Calculated properties

* tetragonal Li8N2Te in I41md, no. 109: r2SCAN+D4 calculated largest gap near E_F 2.979 eV, calculated HOMO-LUMO gap 2.979 eV
* In4GaPSb4 in Cm, neutral Sb-on-In antisite (site 1 of 4), 30-atom cell: r2SCAN+rVV10 calculated largest gap near E_F 0.493 eV, calculated HOMO-LUMO gap 0.493 eV